Simulation summary

With PBEsol, we obtain for Au4 Ce1 Ga1 Zn1 in I-4m2 (remark: doubtful) a density of states within about 0.4 eV of the Fermi energy of 1.487 states/eV per atom. Calculations on Al_As[0] in Al1 As1 C2 Nb4 in P-6m2 (32-atom cell) with SCAN yield a density of states within about 0.4 eV of the Fermi energy of 0.347 states/eV per atom. Calculations on C2 Hf3 Mo1 Si2 in P3m1 with SOGGA yield a density of states within about 0.4 eV of the Fermi energy of 0.304 states/eV per atom. With HSE12s, we obtain for V_Ru[0] (next to 4 Nb and 4 Ti) in Nb2 Ru6 Ta1 Ti3 in P-3m1 (36-atom cell) a density of states within about 0.4 eV of the Fermi energy of 0.415 states/eV per atom.